Ga diffusing by the vacancy mechanism in WC (P-6m2, no. 187) (occupying the C lattice site, associated with a missing C atom) was studied in DFT-r2SCAN, where its Bader charge of Ga (in the lowest state) equals -0.36 e, its magnetic moment of Ga (in the lowest state) equals 0 μB, its relaxation volume (in the lowest state) equals 10.4 Å³, its shortest Ga-W distance (in the lowest state) equals 2.32 Å and its shortest Ga-C distance (in the lowest state) equals 2.84 Å. Within r²SCAN+rVV10, single Ga atom on freestanding 1T-HfSe2 monolayer with two Se vacancies at nearest sites on opposite faces (in its adsorbed configuration) is found to have a Bader charge of Ga of -0.25 e, a shortest Ga-Se distance of 2.63 Å and a shortest Ga-Hf distance of 2.71 Å. Within DFT-r2SCAN, Ga at the Al position neighboring Sc at the Al position (Ga_Al–Sc_Al) in AlN (charge 0, atom: Ga with 4 N at 1.93 to 1.95 Å, part of the defect) is found to have a Bader charge of Ga (ground state) of 1.59 e. Within DFT-r2SCAN, Se on P's site in zinc-blende GaP (F-43m) (charge +1, atom: Ga with 3 P at 2.34 Å and 1 Se at 2.52 Å, 2.5 Å from the defect) is found to have a Bader charge of Ga (ground state) of 0.82 e and a change in the Bader charge of Ga (from the perfect crystal) of 0.02 e.